First-principles data

| formula | system | functional | remark | shift in adsorption energy vs. the clean surface (positive if weaker) [eV] |
|---|---|---|---|---|
| RuO4 on the (0001) surface of ruthenium precovered with 5.9 CH3 species per nm² | slab cell with a surface area of 1.02 nm² | r2SCAN+rVV10//rev-vdW-DF2 | the same calculation in rev-vdW-DF2 missed its lab check on clean surfaces; an adsorbed state may be short-lived; it may split as it lands; a ligand has nearly left the adsorbed molecule | 1.03 |
| Rh(CH2CHCH2)(CO)2(ads) on O-precovered Rh(211) with an O areal density of 7.5 × 10^14 cm⁻² | slab cell with a surface area of 1.07 nm² | r2SCAN+rVV10//rev-vdW-DF2 | the same calculation in rev-vdW-DF2 missed its lab check on clean surfaces; the layer rearranges into a higher form than its reference, and a lower one may exist; the slab's lower magnetic state isn't used; it binds differently on the clean surface | 1.90 |
| Ir(cod)Cp adsorbed on Ir(111) precovered with 1.2 (Cp) per nm² | 1.61 nm² cell, cod: 1,5-cyclooctadiene | rev-vdW-DF2 | this method missed its lab check on clean surfaces; it binds differently on the clean surface | 0.17 |
| BH3(ad) on a Mo(321) slab preloaded with 1.8 acac ligands per nm² | 1.67 nm² cell, acac: acetylacetonate | r2SCAN+rVV10//rev-vdW-DF2 | the same calculation in rev-vdW-DF2 missed its lab check on clean surfaces; the layer has a lower arrangement that the search missed; the clean surface's cell may differ in width | -0.15 |